TbAgTe2(100) surface (P-421m), 13.9 Å thick
functional: DFT-HSE06
remark: not the ground state
largest spin moment on one atom: 5.922 μB

VSe (Cmcm)
functional: DFT-PBEsol
largest spin moment on one atom: 2.001 μB

CrSbSe (P213)
functional: DFT-PBEsol
largest spin moment on one atom: 2.893 μB
Poisson's ratio (Hill average): 0.265
longitudinal speed of sound in a polycrystal: 4.705 km/s
transverse speed of sound in a polycrystal: 2.662 km/s
elastic Debye temperature: 321.2 K

Pd2NiF8 (C2/m), (100) surface, 13.4 Å film
functional: HISS
remark: not the ground state
largest spin moment on one atom: 1.783 μB

CoTl2GeO6 (R3)
functional: DFT-HSE06
largest spin moment on one atom: 2.722 μB

fluorite PuO2
functional: DFT-r2SCAN
largest spin moment on one atom: 4.187 μB

CsMnCrF6 (P312)
functional: DFT-r2SCAN
largest spin moment on one atom: 4.611 μB

Cs2NaFeH6(11-20) surface (P-3m1), 9.2 Å thick
functional: DFT-PBEsol
largest spin moment on one atom: 1.006 μB

Na2MoCl5F (Cm)
functional: DFT-r2SCAN
largest spin moment on one atom: 1.697 μB

TiRhAs (Pnma), Mn-on-Ti substitution, 1 out of 8
functional: HISS
largest spin moment on one atom: 4.409 μB

Cu2Ge3O8 (C2/m)
functional: mBEEF
remark: not the ground state
largest spin moment on one atom: 0.706 μB

CsLaMnCl6 (P312)
functional: DFT-PBEsol
largest spin moment on one atom: 4.443 μB